First-principles data

DFT (r2SCAN) predicts that hafnium-on-silicon-site plus silicon monovacancy pair in HfSi (Pnma) (remark: not checked against measurements; uses lower magnetic states in which it wasn't relaxed) has a migration volume (along b) of 5.3 Å³, a Vineyard attempt frequency (along b) of 3.7 THz and a magnitude of the saddle's imaginary frequency (along b) of 1.2 THz.
HSE06 on r2SCAN geometries gives an O atom (bonded to 2 In, 1 Ga and 1 Zn; 2.47 Å from the defect) at interstitial H (charge -1; as a hydroxyl; nearest metals Ga at 2.4 Å, In at 2.5 Å, In at 2.6 Å, Zn at 2.7 Å and In at 3.0 Å) in amorphous mixed oxide of indium, gallium and zinc in the atomic proportions 2:1:1 (remark: such values missed their lab check; a learned potential made the glass; it may ionize in a larger cell; metals trap two of the electrons, and in HSE06 such forms are almost never as stable as charge +1) a quadrupole coupling C_Q of ¹⁷O of 2.17 MHz.
ωB97X-D3(BJ) gives gaseous GaMe(OH)⁺ (singlet, cation of: hydroxo(methyl)gallium) a Hirshfeld charge on the Ga atom of 0.95 e, a Hirshfeld charge on the methyl ligand of 0.14 e and a Hirshfeld charge on the hydroxo ligand of -0.09 e.
DFT (r2SCAN) predicts that nitrogen incorporated in place of oxygen in an amorphous oxide of In, Ga and Zn in the atomic ratio 1:3:2 (originally fourfold-coordinated O site, 1.84 Å to Ga, 1.98 Å to Zn, 2.01 Å to Ga, 2.16 Å to Zn, Fermi level at the bottom of the conduction band, ½N<sub>2</sub> and ½O<sub>2</sub> as references) (remark: a learned potential made the glass; not checked against measurements, and a related check on crystals missed; one site in one model) has a formation energy (charge +1) of 5.12 eV and a formation energy (charge -1) of 3.44 eV.
transition-state theory on HSE06-D3(BJ)//r2SCAN+rVV10 gives the reaction O-H* + SiH2(NEt2)2 → O-SiH(NEt2)2* + H2 (SiH2(NEt2)2 = bis(diethylamino)silane) on methylated amorphous SiO<sub>2</sub> with 2.8 × 10¹⁴ Si-CH<sub>3</sub>/cm² and 1.4 × 10¹⁴ OH/cm² (SiOCH model) (A = 1.45 nm², P = 10 Pa) (remark: r2SCAN+rVV10 missed its lab check on sticking probabilities; one patch of a glass that a learned potential made; the slab may have a lower form; with estimated vibrations) a log10 of the rate constant of the reaction from the adsorbed state in s⁻¹ (250 °C) of -2.7.
DFT (r2SCAN) gives a N atom occupying an O lattice site next to a Li atom occupying a Zn lattice site (N<sub>O</sub>–Li<sub>Zn</sub>) in InGaZnO<sub>4</sub> (P2/m) (Ga and Zn ordered in rows, charge +3, C1 symmetry, local vibrational mode: the 3rd highest of 3 found about its light atoms, mainly a stretch of O-Li) (remark: its lab check passed, but had no case like this; further local modes may be missing; may lie within the host's longitudinal optical band) a harmonic wavenumber of 735 cm-1, a harmonic wavenumber (⁶Li in place of ⁷Li at the defect's Li) of 770 cm-1 and a harmonic wavenumber (¹⁸O in place of ¹⁶O at an O 1.76 Å from the defect's Li) of 727 cm-1.
rev-vdW-DF2 gives an ordered monolayer of the alcohol C8H18O (R-OH → RO* + H*, R = octyl, H* on a surface anion) on pristine α-Al<sub>2</sub>O<sub>3</sub>(0001) (coverage 2.56 molecules nm⁻², 1 per surface cell) a number of gauche bonds in the tails of 0 per cell, a mean number of bonds to the surface of 1 per molecule and a bond length from the molecule's O to the surface's Al of 1.72 Å.
r2SCAN+rVV10 predicts that 3-atom ruthenium cluster on the (110) surface of tungsten (not reacted with the substrate) (remark: this method missed its lab check) has an energy of the heaped or upright form less the flat-lying form of 3.74 eV.
ωB97M-V//ωB97X-D3(BJ) predicts that the gas-phase dissociation Hf(MeCp)(NMe2)2 → Hf(MeCp)(NMe2) + NMe2 (remark: not checked against measurements; a ground state's spin is unsure; spin-contaminated) has a bond dissociation energy at 0 K of 3.88 eV.
DD-r2SCAN gives Mo on Si's site in 4H-SiC (P63mc) (on the quasi-cubic site of Si, net spin 0 μB at charge +2 and 1 μB at charge +1) (remark: such barriers missed their lab check, and real ones can be far lower) a classical capture barrier from the configuration-coordinate curves (hole capture at charge +1) of 0.07 eV and a Marcus capture barrier (hole capture at charge +1) of 0.07 eV.
r2SCAN+rVV10//rev-vdW-DF2 gives the N(CH<sub>3</sub>)<sub>2</sub> adlayer on the Sc/Si-terminated ScSi(010) surface (c < a < b) (1.16 nm² of surface per periodic cell) (remark: not checked against measurements; the surface itself rearranges; a forced packing, past saturation; the program warned about an electronic state) a mean formation energy per adsorbate (6.9 per nm², against CH4(g), NH3(g) and H2(g)) of 1.79 eV.
r2SCAN+rVV10 predicts that a parallel bilayer of H-MoTe2 in AbA AbA stacking (under a vertical pressure of 2 GPa, sites lettered from the bottom, anions in capitals) (remark: not checked against measurements) has an energy (enthalpy) relative to AbA BcB stacking of 173.34 meV per unit cell and an interlayer spacing between the facing atomic planes of 3.954 Å.
DFT (r2SCAN) gives an interstitial H atom next to a Mg monovacancy (H<sub>i</sub>–V<sub>Mg</sub>) in MgO (Fm-3m) (most favourable atomic arrangement for each defect charge) (remark: not checked against measurements) a relaxation volume (charge -1, Fermi level at the valence band top) of 2.3 Å³, a relaxation volume (charge -1, Fermi level at the conduction band bottom) of -7.5 Å³, a slope of the formation energy with tensile biaxial strain in the (001) plane (charge -1, Fermi level at the valence band top, minimum over orientations) of -72 meV/%, a slope of the formation energy with tensile biaxial strain in the (001) plane (charge -1, Fermi level at the valence band top, maximum over orientations) of -14 meV/%, a slope of the formation energy with tensile strain under uniaxial stress along [110] (charge -1, Fermi level at the valence band top, minimum over orientations) of -34 meV/% and a slope of the formation energy with tensile strain under uniaxial stress along [110] (charge -1, Fermi level at the valence band top, maximum over orientations) of -6 meV/%.
PBEsol ΔSCF on r2SCAN+rVV10 geometries predicts that a C atom (bonded to 3 H and C) of intact adsorbed EtSH on O(2×1)/Mo(110) with threefold-hollow adsorption at θ_O = 0.5 (adsorbed at an areal density of 0.89/nm²) (remark: its lab check passed, but had no case like this; at best metastable, as a reacted form is lower; the hole is probably overscreened in this small cell) has a core-level C 1s binding energy (from the Fermi level, calibrated to one measured line) of 285.34 eV.
r2SCAN+rVV10 gives SiMeCl3 adsorbed on bare C54-TiSi2(001) (coverage 0.64 per nm², reacted: split into SiCH3Cl2 (on Si and Ti) and Cl (on Ti), 1 Si-Cl bond opened) (remark: not checked against measurements; the thin slab distorts; the surface is metastable, as it has a lower form; other products may be lower) a reactive adsorption energy from the gas (negative if exothermic) of -2.55 eV.
optB88-vdW//rev-vdW-DF2 gives CH<sub>3</sub>NC(CH<sub>3</sub>)NC* + O* -> CH<sub>2</sub>NC(CH<sub>3</sub>)NC* + OH* on Ni (111) (remark: not checked against measurements) a reaction energy (each species adsorbed separately) of 0.32 eV.